Simulation summary

amorphous In-Ga-Zn oxide (In:Ga:Zn = 2:1:2), metal with the most spin at an O vacancy (charge +1) by LAK on r2SCAN geometries (remark: not checked against measurements; a learned potential made the glass; the isotropic part lacks core polarization; such forms are almost never the stable ones; some sites may ionize in a larger cell; some sites aren't minima in HSE06) => isotropic ⁶⁹Ga hyperfine coupling (mean over 12 sites where that is Ga) 1502 MHz, isotropic ⁶⁹Ga hyperfine coupling (lowest of 12 sites where that is Ga) 611 MHz, isotropic ⁶⁹Ga hyperfine coupling (highest of 12 sites where that is Ga) 2907 MHz, scatter (1σ) of the isotropic ⁶⁹Ga hyperfine coupling (over 12 sites where that is Ga) 794 MHz
amorphous phase of In-Ga-Zn-O with 2:3:1 cation stoichiometry, Ga atom (neighbours O at 1.82, 1.83 and 1.86 Å; nearest metal Ga at 3.03 Å; 1.84 Å from the defect) with the most spin in its sphere at an O vacancy (charge +1; the missing O was bonded to 1 In and 2 Ga; nearest metals Ga at 1.8 Å, In at 1.9 Å, Ga at 2.8 Å, Ga at 3.2 Å and Ga at 3.6 Å) by HSE06 on r2SCAN geometries (remark: not checked against measurements; a learned potential made the glass; this method's Ga and In couplings were 30 to 70% too small in two measured radicals; the isotropic part lacks core polarization; this form is never the stable one in HSE06) => isotropic ⁶⁹Ga hyperfine coupling 1069 MHz, principal ⁶⁹Ga hyperfine value (smallest in size) 1012 MHz, principal ⁶⁹Ga hyperfine value (middle in size) 1013 MHz, principal ⁶⁹Ga hyperfine value (largest in size) 1183 MHz
a-GaZnO (Ga:Zn = 5:1), Ga atom (neighbours O at 1.85, 1.86, 1.86 and 1.87 Å; nearest metal Ga at 3.11 Å; 1.67 Å from the defect) at an O vacancy (charge +1; the missing O was bonded to 2 Ga and 1 Zn; nearest metals Ga at 1.7 Å, Ga at 2.5 Å, Zn at 2.8 Å, Ga at 3.4 Å and Ga at 3.6 Å) by HSE06 on r2SCAN geometries (remark: not checked against measurements; a learned potential made the glass; it may ionize in a larger cell; this method's Ga and In couplings were 30 to 70% too small in two measured radicals; the isotropic part lacks core polarization; this form is never the stable one in HSE06) => isotropic ⁶⁹Ga hyperfine coupling 240 MHz, principal ⁶⁹Ga hyperfine value (smallest in size) 235 MHz, principal ⁶⁹Ga hyperfine value (middle in size) 235 MHz, principal ⁶⁹Ga hyperfine value (largest in size) 251 MHz
amorphous Ga-Zn oxide (Ga:Zn = 1:1), Ga atom (neighbours O at 1.81, 1.86, 1.87 and 1.91 Å; nearest metal Ga at 3.05 Å; 4.68 Å from the defect) at an O vacancy (charge +1; the missing O was bonded to 1 Ga and 3 Zn; nearest metals Ga at 1.8 Å, Zn at 2.1 Å, Zn at 2.7 Å, Ga at 2.8 Å and Zn at 3.1 Å) by r2SCAN (remark: not checked against measurements; a learned potential made the glass; this method's Ga and In couplings were 30 to 70% too small in two measured radicals; the isotropic part lacks core polarization; this form is never the stable one in HSE06) => isotropic ⁶⁹Ga hyperfine coupling 51.8 MHz, principal ⁶⁹Ga hyperfine value (smallest in size) 49.3 MHz, principal ⁶⁹Ga hyperfine value (middle in size) 50.0 MHz, principal ⁶⁹Ga hyperfine value (largest in size) 56.1 MHz
amorphous Ga<sub>2</sub>O<sub>3</sub>, Ga atom (neighbours O at 1.82, 1.84, 1.92 and 2.04 Å; nearest metal Ga at 2.83 Å; 1.94 Å from the defect) at an O vacancy (charge +1; the missing O was bonded to 2 Ga; nearest metals Ga at 1.8 Å, Ga at 1.9 Å, Ga at 2.6 Å, Ga at 3.6 Å and Ga at 3.6 Å) by LAK on r2SCAN geometries (remark: not checked against measurements; a learned potential made the glass; the structure isn't a minimum in HSE06; the isotropic part lacks core polarization; this form is never the stable one in HSE06) => isotropic ⁶⁹Ga hyperfine coupling 207 MHz, principal ⁶⁹Ga hyperfine value (smallest in size) 180 MHz, principal ⁶⁹Ga hyperfine value (middle in size) 182 MHz, principal ⁶⁹Ga hyperfine value (largest in size) 261 MHz
a-InGaO (In:Ga = 1:5), Ga atom (neighbours O at 1.84, 1.88, 1.99, 1.99 and 2.05 Å; nearest metal Ga at 2.78 Å; 4.8 Å from the defect) at an O vacancy (charge +1; the missing O was bonded to 3 Ga; nearest metals Ga at 1.8 Å, Ga at 1.8 Å, Ga at 2.0 Å, Ga at 3.3 Å and Ga at 3.5 Å) by r2SCAN (remark: not checked against measurements; a learned potential made the glass; this method's Ga and In couplings were 30 to 70% too small in two measured radicals; the isotropic part lacks core polarization; this form is never the stable one in HSE06) => isotropic ⁶⁹Ga hyperfine coupling 42.1 MHz, principal ⁶⁹Ga hyperfine value (smallest in size) 39.1 MHz, principal ⁶⁹Ga hyperfine value (middle in size) 39.2 MHz, principal ⁶⁹Ga hyperfine value (largest in size) 48.0 MHz
amorphous In-Ga-Zn oxide (In:Ga:Zn = 1:2:1), Ga atom (neighbours O at 1.80, 1.88, 1.88 and 1.89 Å; nearest metal Ga at 2.90 Å; 2.35 Å from the defect) at an O vacancy holding two H (charge +1; as H2; the missing O was bonded to 2 In, 1 Ga and 1 Zn; nearest metals Zn at 2.3 Å, In at 2.3 Å, In at 2.5 Å, Ga at 2.5 Å and In at 3.3 Å) by HSE06 on r2SCAN geometries (remark: not checked against measurements; a learned potential made the glass; this method's Ga and In couplings were 30 to 70% too small in two measured radicals; the isotropic part lacks core polarization; this form is never the stable one in HSE06) => isotropic ⁶⁹Ga hyperfine coupling 58.2 MHz, principal ⁶⁹Ga hyperfine value (smallest in size) 52.5 MHz, principal ⁶⁹Ga hyperfine value (middle in size) 53.4 MHz, principal ⁶⁹Ga hyperfine value (largest in size) 68.6 MHz
InGaZnO<sub>4</sub> (amorphous, low density, 5.53 g/cm³), Ga atom (neighbours O at 1.80, 1.81 and 1.91 Å; nearest metal Zn at 2.76 Å; 1.65 Å from the defect) with the most spin in its sphere at an O vacancy (charge +1; the missing O was bonded to 1 Ga and 2 Zn; nearest metals Ga at 1.6 Å, Zn at 1.9 Å, Ga at 3.0 Å, Zn at 3.2 Å and Ga at 3.7 Å) by LAK on r2SCAN geometries (remark: not checked against measurements; a learned potential made the glass; the isotropic part lacks core polarization; this form is never the stable one in HSE06) => isotropic ⁶⁹Ga hyperfine coupling 1271 MHz, principal ⁶⁹Ga hyperfine value (smallest in size) 1205 MHz, principal ⁶⁹Ga hyperfine value (middle in size) 1207 MHz, principal ⁶⁹Ga hyperfine value (largest in size) 1402 MHz
amorphous Ga-Zn oxide (Ga:Zn = 2:1), Ga atom (neighbours O at 1.82, 1.86 and 1.87 Å; nearest metal Ga at 2.80 Å; 1.78 Å from the defect) at an O vacancy holding one H (charge 0; as H on metal; the missing O was bonded to 2 Ga and 1 Zn; nearest metals Ga at 1.6 Å, Ga at 1.8 Å, Zn at 2.1 Å, Ga at 3.2 Å and Ga at 3.3 Å) by r2SCAN (remark: not checked against measurements; a learned potential made the glass; this method's Ga and In couplings were 30 to 70% too small in two measured radicals; the isotropic part lacks core polarization; this form is never the stable one in HSE06) => isotropic ⁶⁹Ga hyperfine coupling 800 MHz, principal ⁶⁹Ga hyperfine value (smallest in size) 747 MHz, principal ⁶⁹Ga hyperfine value (middle in size) 749 MHz, principal ⁶⁹Ga hyperfine value (largest in size) 903 MHz
amorphous phase of In-Ga-Zn-O with 3:2:1 cation stoichiometry, metal with the most spin at an O vacancy (charge +1) by HSE06 on r2SCAN geometries (remark: not checked against measurements; a learned potential made the glass; this method's Ga and In couplings were 30 to 70% too small in two measured radicals; the isotropic part lacks core polarization; such forms are almost never the stable ones; some sites may ionize in a larger cell) => isotropic ⁶⁹Ga hyperfine coupling (mean over 9 sites where that is Ga) 1733 MHz, isotropic ⁶⁹Ga hyperfine coupling (lowest of 9 sites where that is Ga) 770 MHz, isotropic ⁶⁹Ga hyperfine coupling (highest of 9 sites where that is Ga) 3248 MHz, scatter (1σ) of the isotropic ⁶⁹Ga hyperfine coupling (over 9 sites where that is Ga) 801 MHz
amorphous phase of In-Ga-Zn-O with 4:1:1 cation stoichiometry, Ga atom (neighbours O at 1.80, 1.84 and 1.85 Å; nearest metal Zn at 2.76 Å; 1.69 Å from the defect) with the most spin in its sphere at an O vacancy (charge +1; the missing O was bonded to 1 In, 1 Ga and 2 Zn; nearest metals Ga at 1.7 Å, Zn at 2.3 Å, In at 2.4 Å, Zn at 2.5 Å and Zn at 3.3 Å) by LAK on r2SCAN geometries (remark: not checked against measurements; a learned potential made the glass; it may ionize in a larger cell; the isotropic part lacks core polarization; this form is never the stable one in HSE06) => isotropic ⁶⁹Ga hyperfine coupling 1332 MHz, principal ⁶⁹Ga hyperfine value (smallest in size) 1272 MHz, principal ⁶⁹Ga hyperfine value (middle in size) 1272 MHz, principal ⁶⁹Ga hyperfine value (largest in size) 1453 MHz
amorphous In-Ga-Zn oxide (In:Ga:Zn = 5:1:6), Ga atom (neighbours O at 1.80, 1.82 and 1.86 Å; nearest metal Zn at 2.91 Å; 1.6 Å from the defect) with the most spin in its sphere at an O vacancy (charge +1; the missing O was bonded to 1 In, 1 Ga and 2 Zn; nearest metals Ga at 1.6 Å, In at 2.1 Å, Zn at 2.2 Å, Zn at 2.9 Å and Zn at 2.9 Å) by r2SCAN (remark: not checked against measurements; a learned potential made the glass; it may ionize in a larger cell; this method's Ga and In couplings were 30 to 70% too small in two measured radicals; the isotropic part lacks core polarization; this form is never the stable one in HSE06) => isotropic ⁶⁹Ga hyperfine coupling 731 MHz, principal ⁶⁹Ga hyperfine value (smallest in size) 681 MHz, principal ⁶⁹Ga hyperfine value (middle in size) 682 MHz, principal ⁶⁹Ga hyperfine value (largest in size) 830 MHz
amorphous In-Ga-Zn oxide (In:Ga:Zn = 2:1:3), Ga atom (neighbours O at 1.85, 1.86 and 1.91 Å; nearest metal Zn at 3.07 Å; 1.67 Å from the defect) with the most spin in its sphere at an O vacancy (charge +1; the missing O was bonded to 1 Ga and 2 Zn; nearest metals Ga at 1.7 Å, Zn at 2.0 Å, Zn at 2.1 Å, Zn at 3.0 Å and Ga at 3.5 Å) by HSE06 on r2SCAN geometries (remark: not checked against measurements; a learned potential made the glass; this method's Ga and In couplings were 30 to 70% too small in two measured radicals; the isotropic part lacks core polarization; this form is never the stable one in HSE06) => isotropic ⁶⁹Ga hyperfine coupling 2040 MHz, principal ⁶⁹Ga hyperfine value (smallest in size) 1968 MHz, principal ⁶⁹Ga hyperfine value (middle in size) 1970 MHz, principal ⁶⁹Ga hyperfine value (largest in size) 2182 MHz
amorphous In-Ga-Zn oxide (In:Ga:Zn = 1:1:2), Ga atom (neighbours O at 1.78, 1.83, 1.86 and 1.90 Å; nearest metal Ga at 2.78 Å; 2.56 Å from the defect) at interstitial H (charge 0; as H on metal; nearest metals Zn at 1.7 Å, Zn at 2.0 Å, Ga at 2.6 Å, Ga at 3.3 Å and In at 3.3 Å) by HSE06 on r2SCAN geometries (remark: a learned potential made the glass; the structure isn't a minimum in HSE06; this method's Ga and In couplings were 30 to 70% too small in two measured radicals; the isotropic part lacks core polarization; this form is never the stable one in HSE06) => isotropic ⁶⁹Ga hyperfine coupling -43.8 MHz, principal ⁶⁹Ga hyperfine value (smallest in size) -42.9 MHz, principal ⁶⁹Ga hyperfine value (middle in size) -43.3 MHz, principal ⁶⁹Ga hyperfine value (largest in size) -45.4 MHz
amorphous phase of In-Ga-Zn-O with 1:3:6 cation stoichiometry, Ga atom (neighbours O at 1.83, 1.85 and 1.86 Å; nearest metal Zn at 2.88 Å; 1.85 Å from the defect) with the most spin in its sphere at an O vacancy (charge +1; the missing O was bonded to 1 In, 1 Ga and 2 Zn; nearest metals Ga at 1.9 Å, Zn at 2.0 Å, Zn at 2.3 Å, In at 2.8 Å and Ga at 3.5 Å) by HSE06 on r2SCAN geometries (remark: not checked against measurements; a learned potential made the glass; this method's Ga and In couplings were 30 to 70% too small in two measured radicals; the isotropic part lacks core polarization; this form is never the stable one in HSE06) => isotropic ⁶⁹Ga hyperfine coupling 1014 MHz, principal ⁶⁹Ga hyperfine value (smallest in size) 956 MHz, principal ⁶⁹Ga hyperfine value (middle in size) 960 MHz, principal ⁶⁹Ga hyperfine value (largest in size) 1124 MHz
a-GaZnO (Ga:Zn = 1:2), Ga atom (neighbours O at 1.84, 1.84, 1.87 and 1.88 Å; nearest metal Ga at 3.02 Å; 2.66 Å from the defect) at interstitial H (charge 0; as H on metal; nearest metals Zn at 1.8 Å, Zn at 2.3 Å, Zn at 2.4 Å, Ga at 2.7 Å and Ga at 2.8 Å) by LAK on r2SCAN geometries (remark: a learned potential made the glass; the structure isn't a minimum in HSE06; the isotropic part lacks core polarization; this form is never the stable one in HSE06) => isotropic ⁶⁹Ga hyperfine coupling -46.6 MHz, principal ⁶⁹Ga hyperfine value (smallest in size) -45.1 MHz, principal ⁶⁹Ga hyperfine value (middle in size) -46.1 MHz, principal ⁶⁹Ga hyperfine value (largest in size) -48.6 MHz